Relaxed structures from a DFT study of the aqueous cleavage of the Ti-O bond of Ti(OH)3-OSi(OH)3 (a cluster model of a silicate of Ti) by acid hydrolysis with H3O⁺; 3 further explicit waters, hydrolysis

They can include metastable forms and fragments. Learned potentials proposed many of the starting structures.

The products' complex (15 H, 11 O, 1 Si and 1 Ti atoms, charge +1, singlet), relaxed in B3LYP-D4 in a continuum of water:
28
pbc="F F F"
O 2.03 2.741 -0.177
Si 1.059 2.951 -1.455
O 1.478 4.284 -2.288
O -0.529 3.11 -1.039
O 1.115 1.567 -2.348
Ti -0.121 -0.365 1.069
O 1.047 -2.092 1.395
O -1.55 0.963 0.268
O 1.047 0.779 1.314
O -0.541 -4.24 1.241
O -1.005 -0.591 2.685
O -1.766 -1.97 0.223
O 0.436 -0.738 -1.018
H 1.76 2.014 0.451
H 2.407 4.444 -2.514
H -0.828 3.923 -0.601
H 1.837 -2.192 0.841
H -0.823 -4.644 2.077
H 0.669 1.549 -3.21
H -1.232 1.761 -0.229
H 0.558 -2.96 1.366
H -2.293 0.592 -0.236
H -0.294 -4.98 0.664
H -0.733 -0.086 3.467
H -2.653 -1.798 0.577
H -1.521 -2.863 0.553
H -0.239 -1.215 -1.527
H 0.686 0.057 -1.55

The reactants' complex (15 H, 11 O, 1 Si and 1 Ti atoms, charge +1, singlet), relaxed in B3LYP-D4 in a continuum of water:
28
pbc="F F F"
O -2.119 0.482 -1.678
Si -1.794 1.267 -0.267
O -0.833 2.589 -0.509
O -3.256 1.737 0.307
O -0.984 0.272 0.68
Ti 0.281 -0.908 1.415
O -0.309 -1.31 2.888
O 1.57 0.653 1.963
O 1.836 2.113 -0.205
O -0.453 -2.534 0.303
O 1.614 -0.644 -0.689
O -0.528 -1.677 -2.18
O 2.076 -2.123 1.607
H -2.71 0.884 -2.333
H -1.183 3.351 -0.997
H -3.289 2.323 1.079
H -1.179 -0.937 -2.171
H 1.743 1.323 1.235
H 2.447 2.852 -0.344
H 1.355 1.144 2.772
H -0.566 -2.34 -0.676
H -1.278 -2.936 0.617
H 1.78 0.315 -0.795
H 1.021 -0.906 -1.423
H -0.703 -2.202 -2.976
H 0.926 2.452 -0.38
H 1.979 -3.012 1.986
H 2.555 -2.228 0.767
